Within r2SCAN+rVV10, EtOH adsorbed on fluorinated monoclinic HfO2(001), with 7.6 bridging F per nm² (coverage 0.95 per nm², intact) (remark: one of several forms of this termination; the surface is metastable, as it has a lower form) is found to have a deformation energy of the surface of 0.31 eV, a deformation energy of the adsorbate of 0.05 eV, an interaction energy of the deformed adsorbate and surface of -1.96 eV and a nonlocal dispersion term of the adsorption energy of -0.27 eV.
Pt(MeCp)Me3 adsorbed on bare Ru(0001) (not dissociated, surface concentration 0.99E14 cm-2) was studied in r2SCAN+rVV10 (remark: partly dissociated, with a bond stretched by over 18%; at best metastable, as a reacted form is lower in r2SCAN+rVV10), where its deformation energy of the surface equals 0.37 eV, its deformation energy of the adsorbate equals 4.10 eV, its interaction energy of the deformed adsorbate and surface equals -6.30 eV and its nonlocal dispersion term of the adsorption energy equals -1.21 eV.
Within r2SCAN+rVV10, C₂H₆ on amorphous Al₂O₃ with 7.2 OH/nm² (not dissociated, surface concentration 0.90E14 cm-2) (remark: one small patch, and a learned potential made the glass; the surface is metastable, as it has a lower form) is found to have a deformation energy of the surface of 0.00 eV, a deformation energy of the adsorbate of 0.00 eV, an interaction energy of the deformed adsorbate and surface of -0.33 eV and a nonlocal dispersion term of the adsorption energy of -0.20 eV.
PH₃ adsorbate on the clean (111) surface of copper (not dissociated, surface concentration 1.14E14 cm-2) was studied in r2SCAN+rVV10, where its deformation energy of the surface equals 0.04 eV, its deformation energy of the adsorbate equals 0.04 eV, its interaction energy of the deformed adsorbate and surface equals -1.05 eV, its nonlocal dispersion term of the adsorption energy equals -0.22 eV, its zero-point energy change on adsorption equals 0.07 eV and its highest harmonic wavenumber of the adsorbate equals 2414 cm-1.
butane adsorbed on α-cristobalite SiO2(101) with 4.9 single silanols per nm² (not dissociated, surface concentration 0.61E14 cm-2) was studied in r2SCAN+rVV10, where its deformation energy of the surface equals 0.01 eV, its deformation energy of the adsorbate equals 0.00 eV, its interaction energy of the deformed adsorbate and surface equals -0.38 eV and its nonlocal dispersion term of the adsorption energy equals -0.25 eV.
Within r2SCAN+rVV10, NiCp2 adsorbed on bare Si(100), with buckled dimers (p(2×2)) (not dissociated, surface concentration 0.85E14 cm-2) (remark: partly dissociated, with a bond stretched by over 18%) is found to have a deformation energy of the surface of 0.96 eV, a deformation energy of the adsorbate of 1.82 eV, an interaction energy of the deformed adsorbate and surface of -5.53 eV and a nonlocal dispersion term of the adsorption energy of -0.59 eV.
InCl₃ on NH-covered TiN(111) (θ = 1 ML NH, next-layer N sites) (not dissociated, surface concentration 1.08E14 cm-2) was studied in r2SCAN+rVV10 (remark: an idealized termination), where its deformation energy of the surface equals 0.77 eV, its deformation energy of the adsorbate equals 1.16 eV, its interaction energy of the deformed adsorbate and surface equals -3.82 eV, its nonlocal dispersion term of the adsorption energy equals -0.52 eV, its zero-point energy change on adsorption equals 0.02 eV and its highest harmonic wavenumber of the adsorbate equals 311 cm-1.
adsorbed WOCl₄ on clean anatase-TiO₂(101) (not dissociated, surface concentration 0.86E14 cm-2) was studied in r2SCAN+rVV10 (remark: partly dissociated, with a bond stretched by over 18%; at best metastable, as a reacted form is lower in r2SCAN+rVV10), where its deformation energy of the surface equals 1.98 eV, its deformation energy of the adsorbate equals 2.64 eV, its interaction energy of the deformed adsorbate and surface equals -6.38 eV, its nonlocal dispersion term of the adsorption energy equals -0.57 eV, its zero-point energy change on adsorption equals 0.02 eV and its highest harmonic wavenumber of the adsorbate equals 1031 cm-1.
Within r2SCAN+rVV10, Cl₂ on an isolated monolayer of MoS₂ (not dissociated, surface concentration 0.72E14 cm-2) is found to have a deformation energy of the surface of 0.00 eV, a deformation energy of the adsorbate of 0.02 eV, an interaction energy of the deformed adsorbate and surface of -0.28 eV, a nonlocal dispersion term of the adsorption energy of -0.13 eV, a zero-point energy change on adsorption of 0.01 eV and a highest harmonic wavenumber of the adsorbate of 455 cm-1.